- Cd2 Hg2 S3 Se1 (Pm), biaxial ε∥ = -2.25%, (010) plane: Stillinger-Weber (force field) mean atomic volume 25 Å³/atom
- Mg2Pd2Ga3 (C2/m): SevenNet-l3i5 (machine-learned potential) mean atomic volume 17 Å³/atom
- Sb1 Se2 (C2/m), C2/m before relaxation: r²SCAN+D3(BJ) mean atomic volume 27 Å³/atom
- Co1 Ir1 Si2 V2 (P-4m2), under uniaxial strain of +2% in the [110] direction: r2SCAN mean atomic volume 14 Å³/atom